{"compound": "reaction Ni(tmeda)Cl2(g) + 1/2 Si2H6(g) → Ni(s) + tmeda(g) + SiCl2(g) + 3/2 H2(g)", "system": "tmeda: tetramethylethylenediamine", "method": "ωB97M-V with measured sublimation enthalpies", "remark": "this method missed its lab check", "reaction enthalpy at 298 K [eV]": 0.91}
{"compound": "HfZrO4", "space_group": "Pc", "system": "Sr on Hf's site, net spin 2 μB at charge +2 and 1 μB at charge +1", "method": "HSE06", "remark": "the same atoms are lower as another defect; from an extrapolated curve; such values missed their lab check", "reorganization energy in charge state +2, from the optimized geometry of charge state +1 [eV]": 1.29, "S (q = +2, from the q = +1 geometry)": 40}